First-principles data

formula & symmetry & system & method & remark & result \\
\hline
Ba1 Ga3 Pt1 & - & thin film exposing the (100) face, about 11 Å thick & HSE06 & - & theoretical band gap E_g 0.00 eV \\
Cs1 F1 H1 & C2/m, monoclinic & - & HSE06 & - & theoretical largest energy gap near the Fermi level 7.144 eV; theoretical HOMO-LUMO energy gap ΔE_HL 7.144 eV \\
ordered PbSe0.8Te0.2 & I4/mmm, tetragonal & (001) slab, 15.4 Å film & LDA & doubtful: it includes the strain energy of another functional's geometry & surface energy per unit area 0.30 J/m^2 \\
Bi1 F6 Na1 & R-3, rhombohedral & point defect Ba_Na, 1 in 4 & r2SCAN+D3(BJ) & - & theoretical largest energy gap near the Fermi level 5.073 eV; theoretical HOMO-LUMO energy gap ΔE_HL 0.000 eV \\
Bi2 Sr3 & R-3c, rhombohedral & (10-11) slab, 10.4 Å film & HSE06 & - & nearest-neighbor distance averaged over all atoms 3.248 Å; extent of the slab's atomic coordinates along the surface normal 7.682 Å; minimum nearest-neighbour distance 3.174 Å \\
Fe1 Hf5 Mn4 & P4/mmm, tetragonal & - & PBEsol & - & polycrystalline transverse sound velocity 2.381 km s⁻¹; Debye temperature from elastic constants 320.3 K \\
Mo3 Sb2 V3 & R32, rhombohedral & (10-10) slab, 8.1 Å film & r²SCAN & - & work function 4.07 eV \\
cryolite (Na3AlF6) & - & neutral point defect Va_Na (8-fold site), 40-atom cell, from the pure elements & PBEsol & - & formation energy E_f 6.45 eV \\
Co14AuNi12 & I4/mmm & - & r2SCAN+rVV10 & - & near-Fermi-level density of states (DOS, window half-width ≈ 0.4 eV) 0.905 states/eV per atom; DOS spin polarization near E_F -70.40 %; max. atomic spin moment m_s 1.988 μB \\
Al4 N8 Sc3 Y1 & Cm, monoclinic & neutral point defect Va_Sc (site 3 of 3), 64-atom cell, from the pure elements & r²SCAN & - & formation energy E_f 9.03 eV \\
Ag1 Au1 Sr1 & P-6m2, hexagonal & (11-20) slab, 7.1 Å film & rMS-RPBEl & - & theoretical band gap E_g 0.00 eV \\
O3 Sn1 Sr1 & Imma, orthorhombic & point defect P_O (4-fold site), 4.17% P & r²SCAN & - & total magnetic moment per cell 1 μB; max. atomic spin moment m_s 0.464 μB \\
C4 Mo1 Si3 & Cm, monoclinic & (010) slab, 6.1 Å film & LDA & - & work function 4.71 eV \\
LuFeNO & P4/mmm & - & r²SCAN & doubtful: it includes the strain energy of another functional's geometry & formation energy per atom -1.69 eV/atom \\
Ag1 Au1 Ni2 Sn4 & C2/m, monoclinic & (010) slab, 6.1 Å film & HSE06 & - & theoretical band gap E_g 0.00 eV \\
Ba1 Ca1 Ga1 Ir1 & R3m, rhombohedral & (11-20) slab, 6.5 Å film & HSE06 & - & work function 2.69 eV \\